DFT results

## cubic Sr2SiGeO6 (space group Fm-3m, cubic)
MS0 results
formation energy from the elements: -2.63 eV per atom

## monoclinic HgZnCdSe3 (space group Cc, monoclinic), +2% [010] uniaxial strain
TPSSh results
calculated E_gap: 0.89 eV